DFT results

DFT-r2SCAN gives W-for-Al substitution at the Σ3 (112)[1-10] STGB of L1_2 Al3Sc (one segregated atom for every 1.64 nm² of boundary) (remark: not checked against measurements; the solute relaxes over 1 Å off that site) an energy of the solute at its most stable segregation site minus that on a substitutional site in bulk Al3Sc of -0.69 eV.